We ran r2SCAN on IrV<sub>2</sub>O<sub>6</sub> (space group No. 136) and found that its mean atomic volume is 10.0 Å3/atom.
We ran the study of doping limits (r2SCAN, against HSE06's band edges) on kyawthuite (BiSbO<sub>4</sub>) (space group No. 15) and found that its E<sub>pin</sub>(p-type) − E<sub>VBM</sub> is 1.19 eV and its n-type pinning energy below the CBM is 0.13 eV.
When Bi7CuNi3AsO24 (space group Cmme) is calculated with r2SCAN+U, the bulk modulus B<sub>0</sub> is 158 GPa.
When the (1 0 0) face of Ac<sub>3</sub>FeAl<sub>2</sub>O<sub>9</sub> (space group No. 12) is calculated with r2SCAN+U, the specific surface energy is 1.58 J m⁻².